According to PET-OMAD-S (machine-learned potential), Ta₆C₅Si (C2/m) (remark: without LO-TO splitting) has a highest optical phonon frequency at Γ of 676 cm^-1.
According to MACE-MPA-0 (machine-learned potential), VNiSi (F-43m) (remark: without LO-TO splitting) has a highest optical phonon frequency at Γ of 309 cm^-1.
At the PBEsol level, molybdenum tungsten silicide (Mo₃WSi₈) (Immm) (remark: without LO-TO splitting) shows a highest optical phonon frequency at Γ of 436 cm^-1.
According to PET-OMAD-S (machine-learned potential), tantalum molybdenum nitride (TaMo₃N₄) (P3̄m1) (remark: without LO-TO splitting) has a highest optical phonon frequency at Γ of 614 cm^-1.
At the PBEsol level, Ti₂AuCu intermetallic (P4mm) (remark: without LO-TO splitting) shows a highest optical phonon frequency at Γ of 307 cm^-1.
According to SevenNet-l3i5 (machine-learned potential), lead tin selenide (PbSn₄Se₅) (I4/mmm) (remark: without LO-TO splitting) has a highest optical phonon frequency at Γ of 133 cm^-1.
At the SevenNet-l3i5 (machine-learned potential) level, PtNiSn2 (Pnnm) (remark: without LO-TO splitting) shows a highest optical phonon frequency at Γ of 224 cm^-1.
At the PBE level, CoPt2Ni (Pmmm) (remark: without LO-TO splitting) shows a highest optical phonon frequency at Γ of 224 cm^-1.
According to PBE+D3(BJ), ZrTiNTe₂ (R3m) (remark: without LO-TO splitting) has a highest optical phonon frequency at Γ of 490 cm^-1.
According to MACE-MPA-0 (machine-learned potential), cadmium mercury sulfide (CdHg₄S₅) (I4̄m2) (remark: without LO-TO splitting) has a highest optical phonon frequency at Γ of 251 cm^-1.
According to PBEsol, aluminum niobate (AlNbO₄) (Pnc2) (remark: without LO-TO splitting) has a highest optical phonon frequency at Γ of 865 cm^-1.
According to PET-OMAD-S+D3(BJ) (machine-learned potential), zinc silicon nitride (ZnSiN₂) (R3m) (remark: without LO-TO splitting) has a highest optical phonon frequency at Γ of 1023 cm^-1.